DFT results

BaCdSb2 in I4/mmm by r2SCAN+rVV10 -> density 6.44 g/cm³, energy above competing phases 14 meV/atom, cohesive energy 3.05 eV/atom, states at Fermi level 0.15 per eV per atom; vs experiment: density 6.56 g/cm³ (SrZnBi2 type, single crystal, X-ray density, X-ray diffraction)
zirconium(IV) oxide in P42/mnm, temperature: 600 by Boltzmann equation in PET-MAD (on a structure that the potential relaxed and DFT didn't) -> free path beyond which half of the heat is carried at 600 K by the Boltzmann equation in a learned potential 9.3 nm